Calculations on C18H20N4NiO6 (P-1, no. 2) with r²SCAN+rVV10 yield a mean Bader atomic volume of nitrogen of 13.0 Å^3, a mean Bader atomic volume of hydrogen of 5.1 Å^3, a mean Bader atomic volume of nickel of 8.8 Å^3, a mean Bader atomic volume of carbon of 9.5 Å^3 and a mean Bader atomic volume of oxygen of 15.4 Å^3.

With r²SCAN, we obtain for Ga2Au4Mg3 (C2/m, no. 12) a mean Bader atomic volume of magnesium of 5.9 Å^3, a mean Bader atomic volume of gold of 27.9 Å^3 and a mean Bader atomic volume of gallium of 16.6 Å^3.

Calculations on C12H16N2OS (P-1) with r²SCAN+rVV10 yield a mean Bader atomic volume of carbon of 9.4 Å^3, a mean Bader atomic volume of hydrogen of 6.3 Å^3, a mean Bader atomic volume of oxygen of 17.3 Å^3, a mean Bader atomic volume of nitrogen of 13.0 Å^3 and a mean Bader atomic volume of sulfur of 32.1 Å^3.

Calculations on RuZn3 (I4/mmm) with r²SCAN yield a mean Bader atomic volume of ruthenium of 17.7 Å^3 and a mean Bader atomic volume of zinc of 12.2 Å^3.

With r²SCAN, we obtain for Nb2Ni3Si (P63/mmc) a mean Bader atomic volume of niobium of 13.9 Å^3, a mean Bader atomic volume of nickel of 12.2 Å^3 and a mean Bader atomic volume of silicon of 13.2 Å^3.

Calculations on GaTaTiC (P-6m2, no. 187) with r²SCAN yield a mean Bader atomic volume of titanium of 9.6 Å^3, a mean Bader atomic volume of tantalum of 13.8 Å^3, a mean Bader atomic volume of gallium of 20.0 Å^3 and a mean Bader atomic volume of carbon of 11.9 Å^3.

Calculations on C6H5O3N (P2_1, no. 4) with r²SCAN+rVV10 yield a mean Bader atomic volume of carbon of 8.4 Å^3, a mean Bader atomic volume of hydrogen of 4.3 Å^3, a mean Bader atomic volume of oxygen of 17.2 Å^3 and a mean Bader atomic volume of nitrogen of 12.7 Å^3.

Calculations on AlCsH (R-3m, no. 166) with r²SCAN+rVV10 yield a mean Bader atomic volume of cesium of 38.9 Å^3, a mean Bader atomic volume of aluminum of 26.3 Å^3 and a mean Bader atomic volume of hydrogen of 13.3 Å^3.

Calculations on CoZrSi (Pnma, no. 62) with r²SCAN yield a mean Bader atomic volume of zirconium of 13.5 Å^3, a mean Bader atomic volume of cobalt of 14.1 Å^3 and a mean Bader atomic volume of silicon of 16.8 Å^3.

With r²SCAN+rVV10, we obtain for Rb2PbThSe4 (P2/m) a mean Bader atomic volume of rubidium of 29.0 Å^3, a mean Bader atomic volume of lead of 26.4 Å^3, a mean Bader atomic volume of thorium of 22.6 Å^3 and a mean Bader atomic volume of selenium of 39.2 Å^3.

With r²SCAN, we obtain for Ru6NiTa5 (Immm, no. 71) a mean Bader atomic volume of tantalum of 13.0 Å^3, a mean Bader atomic volume of nickel of 12.5 Å^3 and a mean Bader atomic volume of ruthenium of 17.5 Å^3.

With r²SCAN, we obtain for PtLaF7 (P2_1/c, no. 14) a mean Bader atomic volume of lanthanum of 17.8 Å^3, a mean Bader atomic volume of platinum of 12.2 Å^3 and a mean Bader atomic volume of fluorine of 15.1 Å^3.